First-principles data

Calculations on Zr2O(AsO4)2 (C2/m) (at 600 K) with DFT (r2SCAN) yield a 50% quantile of the κ_L-weighted phonon frequency distribution of 72 cm^-1 and a 90% quantile of the κ_L-weighted phonon frequency distribution of 356 cm^-1.